Simulation summary

- TiSi7C8 (space group Cm), N substituting for C (site 6 of 8), 1 in 16: DFT-PBEsol (remark: doubtful: the moment doesn't fit the electron count, so bands are partly filled on this k-mesh) calculated largest eigenvalue gap in the neighborhood of the Fermi level 1.503 eV, calculated E_LUMO − E_HOMO 0.000 eV